Compound & System & Theory & Remark & Number of slab bonds broken and not re-formed between the remaining atoms after relaxation & Count of newly formed bonds among the remaining slab atoms after relaxation \\
\hline
(100) surface of silicon, initially bare with p(2×2) buckled dimers, after addition of 13.5 fluorine atoms per square nanometer & one impact of a neutral 25 eV Ne atom, normal incidence at 0 K, aimed 0.1 Å off the highest Si, the path missing an F 0.8 Å above the top by 1.30 Å and a second F 0.6 Å above the top by 1.50 Å & RPBE molecular dynamics & not checked against measurements; one trajectory, not a mean & 2 & 3 \\